- Sr2CuSb2O8 (C2/m): GGA-PBEsol 589 nm reflectivity 14.46 %, n(589 nm) 2.187, 589 nm extinction coefficient 0.264, n(193 nm) 1.857, 193 nm extinction coefficient 0.769
- zirconium titanium tin selenide (ZrTiSn2Se2) (P4mm), under 4 GPa: GGA-PBEsol density of states within about 0.2 eV of the Fermi energy 0.390 states/eV per atom
- Fe2Rh8Zn2SnPb3 (I4/mmm), uniaxial [001] strain of +0.8%: GGA-PBEsol lattice constant a 5.923 Å, unit-cell edge length c 13.94 Å, volumetric mass density 12.27 g cm⁻³, average nearest-neighbor distance 2.707 Å, shortest Pb–X distance (X in the first shell) 2.731 Å, longest Pb bond length in the first coordination shell 2.961 Å
- Sc3Ga intermetallic (I4/mmm): r²SCAN enthalpy of formation -0.3 eV/atom
- Rb2CaHgF6 (Fm-3m): HSE12 calculated minimum direct band gap 6.200 eV
- Ti3B2O (C2/m): GGA-PBEsol min. optical phonon freq. at Γ (imag. as negative) 231.6 1/cm
- Pb2SbTe2Se (Pm): DFT-LDA density of states within about 0.4 eV of the Fermi energy 0.302 states/eV per atom
- Ni3Au3Ga2 intermetallic (Pmmm): GGA-PBEsol density of states within about 0.2 eV of the Fermi energy 0.469 states/eV per atom, Voigt–Reuss–Hill shear modulus 46.49 GPa, VRH Young's modulus 128.4 GPa, Hill-averaged Poisson ratio 0.380, longitudinal sound speed in the polycrystalline material 4.191 km s⁻¹, transverse wave speed cT in a polycrystalline solid 1.841 km s⁻¹
- RuIn3 intermetallic (P4_2/mnm): r²SCAN harmonic mean of the directional hole effective masses 0.311 m₀
- SrGaSiH (P3m1), biaxially strained by +2.4% in the (10-10) plane: PET-MAD-S 1.6+D3(BJ) (machine-learned potential) min. optical phonon freq. at Γ (imag. as negative) 121.3 1/cm
- SrLa2Te2F4 (I4/mmm): GGA-PBEsol (remark: doubtful) total (electronic + ionic) dielectric constant 16
- BaSrBiSbO6 (F-43m): GGA-PBEsol enthalpy of formation -2.1 eV/atom